formula & symmetry & system & theory & remark & result & observed \\
\hline
Ga3PAsSb & P3m1 & neutral phosphorus-on-arsenic antisite defect, 24-atom cell, from the pure elements & PBEsol & doubtful & formation enthalpy -0.1 eV & - \\
PbO & Pmn2_1 & 2D slab, 2 layers & r²SCAN+D3(BJ) & - & conduction band minimum below the vacuum level 2.4 eV & - \\
HfTa2C3 & Immm & (001) surface, 14.4 Å film & PBE & - & workfunction 4.2 eV & - \\
GeHfO4 & P2_1/m & (010) surface, 7.8 Å film & PBE & - & calculated E_gap 4.1 eV & - \\
Zn4SSeTe2 & Cm & neutral Zn-on-S antisite, 32-atom cell & HSE06@PBE & doubtful & calculated largest Eg near the Fermi energy 1.069 eV; calculated gap between the highest occupied and lowest unoccupied levels 1.069 eV & - \\
ordered CdSe0.5S0.5 & P-4m2 & - & PBEsol & - & volume per atom 26 A^3/atom & - \\
GaAs & - & - & PBEsol & doubtful & calculated density 5.294 g/cm3 & density = 5.32 g/cm³ (zincblende, 300 K) \\
Sc2AsPO8 & I-4m2 & - & r2SCAN & - & formation energy from the elements -2.8 eV/atom & - \\
Al4AsP3O16 & I-4 & - & MACE-MPA-0+D3(BJ) (machine-learned potential) & - & GH 20.41 GPa; isotropic Young's modulus in the Voigt–Reuss–Hill (VRH) scheme 45.26 GPa; second-order elastic constant C11 38.13 GPa; second-order elastic constant C12 -1.35 GPa; second-order elastic constant C13 13.69 GPa; second-order elastic constant C33 57.31 GPa & - \\
Sn2Pb2SSe2Te & Pmmm & - & PBEsol & - & volume per atom 28 A^3/atom & - \\
Cd4SO3 & Pm-3m & - & RPBE & doubtful & density of states within about 0.4 eV of the Fermi energy 0.029 states/eV per atom & - \\
Sb2Te3 & - & 2D slab & PBE & - & calculated largest Eg near the Fermi energy 0.662 eV; calculated gap between the highest occupied and lowest unoccupied levels 0.662 eV & - \\